First-principles data

According to r²SCAN, bcc-Mo bicrystal, asymmetric Σ23 (5 -14 3)/(-5 -13 6), 40.5°, with O interstitial at the boundary (86 sites prescreened with a machine-learned potential, this one at rank 27 from the most stable, 0.66 solute atoms per square nanometre) has a smallest distance between an oxygen atom and any molybdenum atom of 2.06 Å, an O solute Bader net charge of -1.25 e and a Voronoi cell volume of the O solute of 11.2 Å^3.